DFT results

| compound | symmetry | case | functional | remark | highest-frequency Γ mode without LO–TO splitting [cm-1] |
|---|---|---|---|---|---|
| hcp Ag | P63/mmc | +0.5% biaxial strain in the (0001) plane | GFN1-xTB (tight binding) | without LO-TO splitting | 165 |